| formula | symmetry | theory | formation energy [eV/atom] |
|---|---|---|---|
| Ga₂AlBAs₄ | Cm | MACE-MPA-0 (machine-learned potential) | -0.16 |
| Cu₂Ga₂S₃Se | C2 | DFT (PBEsol) | -0.57 |